## monoclinic As2Se3 (P21/c, No. 14), sheet, 2L
LDA results
CBM effective mass: 1.02 m₀

## rock-salt LiCl(110) slab (Fm-3m, No. 225), 5.4 Å thick film
PBE+D3(BJ) results
E_vac − E_VBM: 6.34 eV

## monoclinic HfZrS2Se2 (Cm, No. 8)
r2SCAN results
computed min. direct gap: 0.762 eV

## rhombohedral ZnGe2SiTe2 (R3m, No. 160), neutral Ge monovacancy (next to 3 Ge and 1 Zn), 24-atom supercell, referenced to the pure elements
PBE+D3(BJ) results
E_f: 1.36 eV

## rhombohedral MgInAlO4(11-20) slab (R3m, No. 160), 4.9 Å thick film
PBEsol results
mean nearest-neighbor separation: 1.901 Å
separation of the film's two opposite outermost atomic planes: 3.493 Å
shortest interatomic distance: 1.781 Å

## LaYO3 (P3m1)
PBE0@PBE results
computed electronic band gap: 6.61 eV

## monoclinic In5Al3As2Sb6 (Pm, No. 6)
optB88-vdW results
computed electronic band gap: 0.00 eV

## monoclinic ZnSnSi2O7 (C2, No. 5), Ge incorporated on the Si sublattice, sublattice concentration 1/6
PBEsol results
computed widest gap in the density of states around E_F: 2.910 eV
computed highest occupied to lowest unoccupied eigenvalue gap: 2.910 eV

## monoclinic Cu3In2AlO6 (C2/m, No. 12)
PBEsol results
frequency of the lowest Γ-point optical mode (negative values denote imaginary frequencies): 79.75 cm-1

## trigonal Al2Cu (P-3m1, No. 164), neutral Cu interstitial, biaxial ε_∥ = +2% in (0001) ({111} in cubic indices), 27 atoms/cell
PBE+D3 results
remark: doubtful
density of electronic states g(E) within roughly 0.4 eV on either side of the Fermi level: 0.293 states/eV per atom

## In2Ga (Fmmm), (010) surface, 9.5 Å film
PET-OMAD-S (machine-learned potential) results
remark: doubtful
surface energy σ: 0.43 J/m²

## KCl(001) slab, 12.4 Å thick film
PBEsol results
E_vac − E_VBM: 6.25 eV
experiment: KCl (Fm-3m): ionisation energy = 8.72 eV (photoelectric threshold)

## SiGe (R-3m)
MACE-MPA-0 (machine-learned potential) results
volume per atom: 21.7 Å^3/atom

## rhombohedral TiNbRu4Al2 (R-3m, No. 166), Hf incorporated on the Nb sublattice, sublattice concentration 1/4
PET-MAD-S 1.6 (machine-learned potential) results
energy of substitution: -0.16 eV

## rock-salt HfN (Fm-3m), neutral N vacancy, 32-atom cell, N-rich
rev-vdW-DF2 results
remark: doubtful: it includes the strain energy of another functional's geometry
E_f: 3.83 eV

## monoclinic GaAl5As6 (Cm, No. 8), neutral interstitial H, 36-atom supercell, referenced to the pure elements
PBE results
E_f: 1.69 eV

## Co3Pd (Imm2), (100) surface, 7.7 Å film
PBE results
work function φ: 4.13 eV

## trigonal Ga2InP3 (P3m1, No. 156), Ti incorporated on the Ga sublattice (site 1 of 2), sublattice concentration 1/8
r2SCAN results
remark: doubtful
net spin magnetisation per cell: 0.998 Bohr magnetons
maximum local spin moment: 0.752 Bohr magnetons

## orthorhombic SnPbZrTiO6 (Pmm2, No. 25)
LDA+U results
remark: doubtful: it relaxed to a cell whose proportions differ from the given one's by over 8%
volume per atom: 13.2 Å^3/atom

## Se (Pm-3m), I substituting for Se, 1 in 64
optB88-vdW results
density of electronic states g(E) within roughly 0.4 eV on either side of the Fermi level: 0.526 states/eV per atom

## tetragonal TiAl(100) slab (P4/nmm, No. 129), 5.6 Å thick film
vdW-DF-cx results
density of electronic states g(E) within roughly 0.2 eV on either side of the Fermi level: 0.924 states/eV per atom

## GaAlO3 (R32), Zr substituting for Al, 1 in 8
r2SCAN results
energy of substitution: 2.58 eV

## rhombohedral Al3In (R-3m, No. 166), neutral Al monovacancy, 36-atom supercell at -1.5% equibiaxial strain parallel to (111), In-rich growth conditions
MACE-MPA-0 (machine-learned potential) results
E_f: 0.29 eV

## monoclinic Hf2Sn2S3Se5 (Cm, No. 8)
r2SCAN+D3(BJ) results
ΔH_f: -1.08 eV per atom

## hexagonal TiWN2 (P-6m2, No. 187), Bi incorporated on the W sublattice, sublattice concentration 1/9
PBEsol results
energy of substitution: 7.26 eV

## monoclinic Ta3Nb4VC8 (Cm, No. 8)
r2SCAN results
density of electronic states g(E) within roughly 0.4 eV on either side of the Fermi level: 0.702 states/eV per atom

## orthorhombic Ta4NbWC2N4 (Imm2, No. 44)
PET-OMAD-S (machine-learned potential) results
compression modulus: 302 GPa

## cubic GeTe(100) slab (Fm-3m, No. 225), 6.0 Å thick film
r2SCAN results
remark: doubtful: the cells may differ in a second way, such as a distortion that only some of them made, so their differences needn't come from the stated change
conduction band minimum below the vacuum level: 3.45 eV
experiment: GeTe (R3m): electron affinity = 4.2 eV (2e+20 carriers per cm³, from Al-Al2O3-GeTe junction, tunnelling)

## SiO2, (001) film, about 9 Å thick, with S for the outermost O
SCAN results
conduction band minimum below the vacuum level: 4.12 eV

## InGaAl2O6 (R3)
revPBE results
ΔE_mix vs. R32 InAlO3 and R32 GaAlO3: 4.337 meV/atom

## CsCl-type NiAl(110) slab, 8.2 Å thick film
PBEsol results
remark: doubtful: it includes the strain energy of another functional's geometry
surface energy σ: 1.85 J/m²

## monoclinic NiWO4(001) slab (P2/c, No. 13), 7.4 Å thick film
PBE results
mean nearest-neighbor separation: 1.843 Å
separation of the film's two opposite outermost atomic planes: 7.662 Å
shortest interatomic distance: 1.721 Å